First-principles data

[r²SCAN] InN (space group P63mc), wurtzite structure, in tension along [10-10], other stresses relaxed: volumetric strain at a tensile strain of 15% = 4.9 %, volumetric strain at a tensile strain of 16.2% = 4.6 %, volumetric strain at a tensile strain of 16.9% = 4.4 %, volumetric strain at a tensile strain of 17.2% = 3.8 %
[r²SCAN] InAs (space group F-43m, #216), constant hydrostatic P = 8 GPa, tension ∥ [100], other σ_ij relaxed, σ and ε referenced to the state under P alone: volumetric strain at a tensile strain of 1% = 0.2 %, volumetric strain at a tensile strain of 2.5% = 0.4 %, volumetric strain at a tensile strain of 5% = 0.9 %, volumetric strain at a tensile strain of 7.5% = 1.4 %, volumetric strain at a tensile strain of 10% = 1.9 %, volumetric strain at a tensile strain of 12.5% = 2.4 %
[r²SCAN] PtAl2 (space group Fm-3m, #225), fluorite lattice, stretched by the same strain in all directions in the (100) plane, thickness free to change: dilatation (V − V_0)/V_0 at ε_biaxial = 0.8% = 0.6 %, dilatation (V − V_0)/V_0 at ε_biaxial = 2% = 1.6 %, dilatation (V − V_0)/V_0 at ε_biaxial = 4% = 3.6 %, dilatation (V − V_0)/V_0 at ε_biaxial = 6% = 5.8 %, dilatation (V − V_0)/V_0 at ε_biaxial = 8% = 8.2 %, dilatation (V − V_0)/V_0 at ε_biaxial = 10% = 10.8 %
[r²SCAN] TaAl3 (space group I4/mmm, #139), D0_22, constant P = 4 GPa, tension ∥ [001], other stress components relaxed, stress and strain relative to the hydrostatically compressed cell: volumetric strain at a tensile strain of 1% = 0.7 %, volumetric strain at a tensile strain of 2.5% = 1.7 %, volumetric strain at a tensile strain of 5% = 3.6 %, volumetric strain at a tensile strain of 7.5% = 5.5 %, volumetric strain at a tensile strain of 10% = 7.4 %, volumetric strain at a tensile strain of 12.5% = 9.5 %
[r²SCAN] RuSi (space group Pm-3m), in shear on (112) along [-1-11], other stresses relaxed: ΔV/V_0 at shear strain γ = 1.4% = 0.0 %, ΔV/V_0 at shear strain γ = 3.5% = 0.1 %, ΔV/V_0 at shear strain γ = 7% = 0.4 %, ΔV/V_0 at shear strain γ = 10.5% = 0.9 %, ΔV/V_0 at shear strain γ = 14% = 1.4 %
[r²SCAN] SiO2 (space group P41212, #92), α-cristobalite, shear on (001) along [010], other stresses relaxed (remark: past the peak, where the crystal may have given way): ΔV/V_0 at shear strain γ = 7% = 3.9 %
[r²SCAN] GaN (space group F-43m, #216), under [100] uniaxial tensile stress: volumetric strain at a tensile strain of 30% = 16.5 %, volumetric strain at a tensile strain of 32.5% = 18.6 %
[r²SCAN] BeSe (space group F-43m, #216), under (111)[11-2] shear, all other stress components relaxed: ΔV/V_0 at shear strain γ = 42% = -2.2 %, ΔV/V_0 at shear strain γ = 43.8% = -2.2 %, ΔV/V_0 at shear strain γ = 44.6% = -2.1 %
[r²SCAN] NiAl3 (space group Pnma, #62), cementite-type structure, axes c < a < b, in shear on (010) along [100], other stresses relaxed: ΔV/V_0 at shear strain γ = 1.4% = 0.0 %, ΔV/V_0 at shear strain γ = 3.5% = 0.1 %, ΔV/V_0 at shear strain γ = 7% = 0.4 %, ΔV/V_0 at shear strain γ = 10.5% = 0.8 %, ΔV/V_0 at shear strain γ = 14% = 1.4 %, ΔV/V_0 at shear strain γ = 17.5% = 2.1 %
[r²SCAN] NbN (space group Fm-3m, #225), relaxed [100] tensile loading at a fixed hydrostatic pressure of −2 GPa, stress and strain measured from equilibrium at that pressure (remark: in r2SCAN the structure is unstable, or nearly so, even before it's strained): volumetric strain at a tensile strain of 1% = 0.7 %, volumetric strain at a tensile strain of 2.5% = 1.6 %, volumetric strain at a tensile strain of 5% = 3.2 %, volumetric strain at a tensile strain of 7.5% = 4.7 %, volumetric strain at a tensile strain of 10% = 6.3 %, volumetric strain at a tensile strain of 12.5% = 7.8 %
[r²SCAN] Al3Sc (space group Pm-3m, #221), Cu3Au-type structure, (111) biaxial tension, in-plane strains equal, out-of-plane direction relaxed (remark: past the first instability in r2SCAN): dilatation (V − V_0)/V_0 at ε_biaxial = 12% = 19.4 %, dilatation (V − V_0)/V_0 at ε_biaxial = 14% = 22.6 %, dilatation (V − V_0)/V_0 at ε_biaxial = 16% = 25.7 %, dilatation (V − V_0)/V_0 at ε_biaxial = 18% = 29.0 %, dilatation (V − V_0)/V_0 at ε_biaxial = 20% = 32.3 %, dilatation (V − V_0)/V_0 at ε_biaxial = 22% = 35.6 %